First-principles data

Within r2SCAN+rVV10, GeSb₄Te₆S [#164] is found to have a ∂Eg/∂p of -141 meV/GPa, a computed volume deformation potential of the band gap aV of 4.36 eV, a computed direct-gap volume deformation potential aV of 1.87 eV and a bulk modulus of 30.8 GPa.
MgSnGeO₅ [#15] was studied in DFT-r2SCAN, where its ∂Eg/∂p equals 49.1 meV/GPa, its computed volume deformation potential of the band gap aV equals -5.55 eV, its computed direct-gap volume deformation potential aV equals -5.55 eV and its bulk modulus equals 113 GPa.
C₄H₄Li₂O₆ [#9] was studied in r2SCAN+rVV10, where its ∂Eg/∂p equals -87.7 meV/GPa, its computed volume deformation potential of the band gap aV equals 2.56 eV, its computed direct-gap volume deformation potential aV equals 1.72 eV and its bulk modulus equals 29.2 GPa.
KLa₂CuS₄ [#63] was studied in r2SCAN+rVV10, where its ∂Eg/∂p equals -31.5 meV/GPa, its computed volume deformation potential of the band gap aV equals 1.59 eV, its computed direct-gap volume deformation potential aV equals 1.40 eV and its bulk modulus equals 50.5 GPa.
Within r2SCAN+rVV10, CuCdAlTe₃ [#8] is found to have a ∂Eg/∂p of 77.4 meV/GPa, a computed volume deformation potential of the band gap aV of -4.04 eV, a computed direct-gap volume deformation potential aV of -4.04 eV and a bulk modulus of 52.2 GPa.
Within DFT-r2SCAN, ScGeTaO₆ [#102] is found to have a ∂Eg/∂p of 5.3 meV/GPa, a computed volume deformation potential of the band gap aV of -1.18 eV, a computed direct-gap volume deformation potential aV of -1.18 eV and a bulk modulus of 222 GPa.
C₂₀H₁₆N₄O₁₆Yb₂ [#2] was studied in r2SCAN+rVV10, where its ∂Eg/∂p equals -2.9 meV/GPa, its computed volume deformation potential of the band gap aV equals 0.09 eV, its computed direct-gap volume deformation potential aV equals 0.09 eV and its bulk modulus equals 29.9 GPa.
Ba₃Al₂HfO₈ [#164] was studied in DFT-r2SCAN, where its ∂Eg/∂p equals 28.6 meV/GPa, its computed volume deformation potential of the band gap aV equals -3.21 eV, its computed direct-gap volume deformation potential aV equals -2.79 eV and its bulk modulus equals 112 GPa.
Within r2SCAN+U, orthorhombic YCrO₃ is found to have a ∂Eg/∂p of 3.4 meV/GPa, a computed volume deformation potential of the band gap aV of -0.71 eV, a normalized volume derivative of the magnetic moment, (V/M)(dM/dV) of 0.25 and a bulk modulus of 206 GPa. As measured, YCrO3 (Pnma) has a bulk modulus of 208 GPa (GdFeO3-type perovskite, isothermal, from high-pressure compression).
C₁₀H₆Cl₄O₂P₂ [#4] was studied in r2SCAN+rVV10, where its ∂Eg/∂p equals -66.5 meV/GPa, its computed volume deformation potential of the band gap aV equals 0.75 eV, its computed direct-gap volume deformation potential aV equals 0.78 eV and its bulk modulus equals 11.3 GPa.
Within r2SCAN+rVV10, N2O4 [P21/c] is found to have a ∂Eg/∂p of -99.8 meV/GPa, a computed volume deformation potential of the band gap aV of 1.30 eV, a computed direct-gap volume deformation potential aV of 1.29 eV and a bulk modulus of 13.0 GPa. Measurements on N2O4 (ionic nitrosonium nitrate, orthorhombic, Pna21) find a bulk modulus of 42.3 GPa (298 K, Vinet fit, extrapolated to zero pressure, X-ray diffraction compression).
SrPdO₃ [#20] was studied in DFT-r2SCAN, where its ∂Eg/∂p equals 3.1 meV/GPa, its computed volume deformation potential of the band gap aV equals -0.36 eV, its computed direct-gap volume deformation potential aV equals -0.38 eV and its bulk modulus equals 118 GPa.
C₉H₁₀EuNO₁₂ [#2] was studied in r2SCAN+rVV10, where its ∂Eg/∂p equals 25.7 meV/GPa, its computed volume deformation potential of the band gap aV equals -0.69 eV, its computed direct-gap volume deformation potential aV equals -0.77 eV, its normalized volume derivative of the magnetic moment, (V/M)(dM/dV) equals 0.10 and its bulk modulus equals 27.0 GPa.
Within r2SCAN+U, MgMoF₆ [#148] is found to have a ∂Eg/∂p of 35.9 meV/GPa, a computed volume deformation potential of the band gap aV of -0.62 eV, a normalized volume derivative of the magnetic moment, (V/M)(dM/dV) of 0.00 and a bulk modulus of 17.2 GPa.
Within DFT-r2SCAN, LaNb(PO₄)₂(SO₄) [#9] is found to have a ∂Eg/∂p of 36.3 meV/GPa, a computed volume deformation potential of the band gap aV of -2.25 eV, a computed direct-gap volume deformation potential aV of -2.25 eV and a bulk modulus of 61.9 GPa.
BaHfGe₂O₇ [#5] was studied in DFT-r2SCAN, where its ∂Eg/∂p equals 22.7 meV/GPa, its computed volume deformation potential of the band gap aV equals -2.35 eV and its bulk modulus equals 104 GPa.